[RPBE] Mn-doped Σ5 (310)[001] symmetric tilt grain boundary in fcc Ir, 1.07 solute atoms per nm² (remark: the same calculation in r2SCAN missed its lab check; the functionals disagree on the sign): E_seg at the most stable site (reference: most stable site in bulk Ir, negative = bound) = -0.10 eV